Within DD-PBE0 on HSE06 geometries, a substitutional Mn impurity in diamond cubic silicon (charge -1, spin 2, about Cs symmetry, nucleus: Mn with 4 Si at 2.43 to 2.47 Å, part of the defect and with the most spin) (remark: transition-metal guests' couplings missed their lab check; may be spin-contaminated; the orbital term is left out, and may be large) is found to have a ⁵⁵Mn isotropic hyperfine coupling constant of -37.5 MHz and a ⁵⁵Mn anisotropic hyperfine coupling b (A∥ = a + 2b) of -9.31 MHz.